Q: What does r2SCAN+rVV10 give for the reaction O-H* + HfCl4 → O-HfCl3* + HCl at a full inhibitor layer of 3-hexyne (bound by hexyne + H* → C6H11*; 2.5 per nm²), less one molecule per cell, on amorphous HfO2 with 6.7×10¹⁴ OH/cm² (1.19 nm² supercell) (remark: one patch of a glass that a learned potential made)?
A: The Bader charge of the reacting Hf atom at the transition state is 2.53 e and the Bader charge of the reacting Cl atom at the transition state is -0.58 e.